- Ir<sub>3</sub>Co [P-6m2, hexagonal], (11-20) face, d<sub>slab</sub> = 8.1 Å: DFT-HSE06 (remark: doubtful: it includes the strain energy of another functional's geometry) surface energy γ 2.7 J m-2
- TaPt<sub>2</sub>Ni [Pmmn, orthorhombic], (100) face, d<sub>slab</sub> = 6.6 Å: EAM (force field) surface energy γ 2.0 J m-2
- Ba<sub>4</sub>GeBr<sub>4</sub> [C2/m, monoclinic], (110) face, d<sub>slab</sub> = 13.5 Å: rev-vdW-DF2 (remark: doubtful: it includes the strain energy of another functional's geometry) surface energy γ 0.5 J m-2
- Ca<sub>2</sub>LaCu [P4mm, tetragonal], (110) face, d<sub>slab</sub> = 7.6 Å: DFT (LDA) (remark: doubtful: it includes the strain energy of another functional's geometry) surface energy γ 0.7 J m-2
- HgP<sub>2</sub> [P4<sub>3</sub>2<sub>1</sub>2, tetragonal], (001) face, d<sub>slab</sub> = 19.6 Å: TM (remark: doubtful: it includes the strain energy of another functional's geometry) surface energy γ 0.4 J m-2
- La<sub>2</sub>FeAlO<sub>6</sub> [I4/m, tetragonal], (100) face, d<sub>slab</sub> = 8.1 Å: DFT-HSE06 (remark: not the ground state) surface energy γ 1.1 J m-2
- ZrTiPd [I4mm, tetragonal], (110) face, d<sub>slab</sub> = 11.2 Å: DFT-r2SCAN surface energy γ 1.9 J m-2
- V<sub>5</sub>Si [Cmmm, orthorhombic], (010) face, d<sub>slab</sub> = 18.3 Å: DFT-PBEsol surface energy γ 3.2 J m-2